Simulation summary

| compound | case | functional | remark | result |
|---|---|---|---|---|
| amorphous ternary oxide containing gallium and zinc in a mole ratio of 1 to 1 | O atom (bonded to 2 Ga and 1 Zn; to 2 Ga and 2 Zn without the defect; 2.52 Å from the defect) at interstitial H (charge -1; as H on metal; nearest metals Zn at 1.6 Å, Zn at 2.2 Å, Zn at 2.4 Å, Zn at 2.8 Å and Ga at 2.8 Å) | HSE06 on r2SCAN geometries | such values missed their lab check; a learned potential made the glass; usually not the lowest form at this charge; includes a lasting rearrangement of the glass | ¹⁷O quadrupolar coupling constant C_Q 5.59 MHz |
| amorphous ternary oxide containing indium and zinc in a mole ratio of 2 to 1 | O atom (bonded to 3 In; 2.12 Å from the defect) at interstitial H (charge +1; as a hydroxyl; nearest metals Zn at 2.4 Å, In at 2.6 Å, In at 2.8 Å, In at 2.8 Å and In at 3.4 Å) | HSE06 on r2SCAN geometries | such values missed their lab check; a learned potential made the glass; includes a lasting rearrangement of the glass | ¹⁷O quadrupolar coupling constant C_Q 3.01 MHz |
| amorphous ternary oxide containing gallium and zinc in a mole ratio of 2 to 1 | O atom (bonded to 2 Ga and 1 Zn; 2.86 Å from the defect) at interstitial H (charge -1; as H on metal; nearest metals Ga at 1.5 Å, Ga at 2.6 Å, Ga at 2.8 Å, Ga at 3.1 Å and Zn at 3.1 Å) | r²SCAN | such values missed their lab check; a learned potential made the glass; usually not the lowest form at this charge; includes a lasting rearrangement of the glass | ¹⁷O quadrupolar coupling constant C_Q 4.78 MHz; asymmetry parameter η of the electric field gradient tensor 0.76 |
| amorphous oxide with a metal composition of In:Ga:Zn = 3:2:1 | O atom (bonded to 1 In, 1 Ga and 1 Zn at 1.83 to 2.03 Å), quenched sample no. 7, free of defects | r2SCAN with semicore states | such values missed their lab check; a learned potential made the glass | ¹⁷O quadrupolar coupling constant C_Q 5.42 MHz |
| amorphous In-Ga-Zn oxide (In:Ga:Zn = 2:3:1) | O atom (bonded to 1 Ga and 3 Zn; 3.22 Å from the defect) at interstitial H (charge -1; as a hydroxyl; nearest metals Zn at 2.4 Å, Zn at 2.5 Å, In at 2.6 Å, Ga at 2.9 Å and Ga at 3.3 Å) | HSE06 on r2SCAN geometries | such values missed their lab check; a learned potential made the glass; metals trap two of the electrons, and in HSE06 such forms are almost never as stable as charge +1; includes a lasting rearrangement of the glass | ¹⁷O quadrupolar coupling constant C_Q 3.10 MHz |
| amorphous In-Ga oxide (In:Ga = 1:5) | O atom (bonded to 1 In and 2 Ga; 3.31 Å from the defect) at an O vacancy with one H 3.2 Å away (charge -1; as H on metal; the missing O was bonded to 3 Ga; the metals nearest to the vacant site are Ga at 1.6 Å, In at 1.8 Å, Ga at 2.1 Å, Ga at 3.1 Å and Ga at 3.4 Å) | HSE06 on r2SCAN geometries | such values missed their lab check; a learned potential made the glass; metals trap two of the electrons, and in HSE06 such forms are almost never as stable as charge +1 | ¹⁷O quadrupolar coupling constant C_Q 5.11 MHz |
| amorphous In-Ga oxide (In:Ga = 3:1) | O atom (bonded to 3 In and 1 Ga at 1.88 to 2.33 Å), defect-free, quenched sample 7 | LAK on r2SCAN geometries | such values missed their lab check; a learned potential made the glass | ¹⁷O quadrupolar coupling constant C_Q 2.63 MHz |